Computed values

At the DFT (r2SCAN) level, rubidium triborate in #19 shows a nearest-neighbour bond length d(B–O) of 1.36 Å and a nearest-neighbour bond length d(Rb–O) of 2.85 Å.

At the DFT (r2SCAN) level, Cu1 In1 Ti3 in #12 shows an EFG tensor eigenvalue Vzz for Cu of -2.13 ×10²¹ V/m², an asymmetry parameter of the electric field gradient at Cu of 0.60, a magnitude of e²qQ/h at the Cu site of 11.3 MHz, a max. NQR freq. (Cu) of 5.99 MHz, an EFG tensor eigenvalue Vzz for In of 11.8 ×10²¹ V/m² and an asymmetry parameter of the electric field gradient at In of 0.64.

At the r²SCAN+rVV10 level, Y4S3 in R-3m shows a spectral extent of optical hyperbolicity of 0.00 eV and a mean interband ε″ (800–2500 nm) of 42.

According to r²SCAN+rVV10, Br4 Ca1 Rb1 Tl1 in #107 has a theoretical minimum direct band gap of 4.47 eV and a theoretical SOC-corrected band gap of 3.90 eV.

At the r²SCAN+U level, Br4 Co1 Li2 in #10 shows a nearest-neighbour bond length d(Co–Br) of 2.62 Å and a nearest-neighbour bond length d(Li–Br) of 2.72 Å.

According to DFT (r2SCAN), monoclinic LuAM has a volume per atom of 12.8 Å3/atom.

At the DFT (r2SCAN) level, ordered Ba0.5Sr0.5Rh2Sn in #187 shows a plasma frequency of 3.96 eV, a root mean square (RMS) electron velocity on the Fermi surface of 4.94 ×10⁵ m/s, a ρ0λ product of 17.0 ×10⁻¹⁶ Ω m², a minimum plasma frequency of 1.58 eV, a maximum plasma frequency of 4.71 eV and a ρ0λ along the best axis of 12.4 ×10⁻¹⁶ Ω m².

According to r²SCAN+rVV10, Pu2I3F in C2/m has a ⟨V_Bader⟩(Pu) of 24.3 Å3, a ⟨V_Bader⟩(I) of 46.4 Å3 and a ⟨V_Bader⟩(F) of 14.5 Å3.

According to r²SCAN+rVV10, Ag2 As1 P1 S4 in #1 has a mean atoms-in-molecules (AIM) charge on Ag of 0.41 e, a mean atoms-in-molecules (AIM) charge on As of 0.86 e, a mean atoms-in-molecules (AIM) charge on P of 0.88 e and a mean atoms-in-molecules (AIM) charge on S of -0.64 e.

At the DFT (r2SCAN) level, Cu1 Gd1 Si2 in #63 shows an EFG tensor eigenvalue Vzz for Cu of -1.35 ×10²¹ V/m², an asymmetry parameter of the electric field gradient at Cu of 0.25, a magnitude of e²qQ/h at the Cu site of 7.16 MHz and a max. NQR freq. (Cu) of 3.62 MHz.

According to DFT (r2SCAN), In4 Ir1 Rh3 in #123 has a volume per atom of 16.5 Å3/atom.

At the r²SCAN+rVV10 level, ferrous telluride in #67 shows an in-plane electron mass of 1.2 m_e, an electron density-of-states effective mass of 2.1 m_e, a conduction band effective density of states Nc at 300 K of 7.4e+19 cm⁻³, a separation between the lowest conduction band and the next one of the same spin of 0.05 eV, a hole mass of 1.3 m_e and an in-plane hole effective mass of 0.91 m_e.

According to r²SCAN+rVV10, C24H32FeN8O4 in P-1 has a stiffness coefficient c45 of 0.2 GPa, a stiffness coefficient c46 of 0.2 GPa and a stiffness coefficient c56 of 0.0 GPa.

At the DFT (r2SCAN) level, F6 Ga1 Pd1 in #2 shows a me* of 31.00 m_e.

At the DFT (r2SCAN) level, La1 N1 O1 Sr1 in #123 shows a heat of formation of -2.21 eV per atom.

According to DFT (r2SCAN), O1 P4 Y5 in #79 has a DOS(EF) of 0.19 per eV per atom.